Rb3FeO3 (C2/m), Ni substituting for Fe, 1 in 4 | vdW-DF-cx | theoretical maximum bandgap in the neighbourhood of the Fermi energy: 0.600 eV | theoretical HOMO-LUMO gap: 0.600 eV
(001)-oriented lanthanum orthoantimonate surface (I4₁/a), 5.8 Å thick film | HSE06 | E_vac − E_VBM: 8.13 eV
(001)-oriented Sc₂Ti₂CBi₂ surface (I4/mmm), 7.4 Å thick film | PET-MAD-S 1.6 (machine-learned potential) | specific surface energy: 0.50 J/m2
(111)-oriented L12 PtCu₃ surface, 8.5 Å thick film | r2SCAN (remark: doubtful) | DOS within ~0.2 eV of E_F: 0.340 states/eV per atom